Simulation summary

Ga₃LaBaO₇ (Cmm2, no. 35), gap: own by r2SCAN, with independent particles => highest principal long-wave refractive index 1.89, energy of the single oscillator that stands for its dispersion 9.0 eV